DFT results

According to SevenNet-l3i5 (machine-learned potential), monoclinic ordered TiTe1.5Se1.5 (space group Pm) (remark: doubtful: it includes the strain energy of another functional's geometry) has a TiSe3–TiTe3 mixing energy (P21/m endmembers as reference) of -5.350 meV atom⁻¹.